| crystal | symmetry | functional | result |
|---|---|---|---|
| trigonal Mo2Be10C7 | P-3m1 | r²SCAN | magnetic moment per atom 0.0 Bohr magnetons per atom |
| MnFeCo3 | R3m | r²SCAN | V/N 12 Å³ per atom |
| RbCrH3 | P63/mmc | r²SCAN+rVV10 | density 2.93 g/cm^3; atomisation energy per atom 2.47 eV per atom |
| HfWO4 | P21/c | r²SCAN | max. atomic moment 0.90 μ_B; Js 0.00 T; abs(P(EF)) 0.0 %; energy gain of the FM state over the most stable alternative spin configuration -9 meV per magnetic atom |